First-principles data

HfNb2N (P4/nmm) was studied in PET-MAD-S 1.6 (machine-learned potential), where its ΔEf equals -0.93 eV/atom.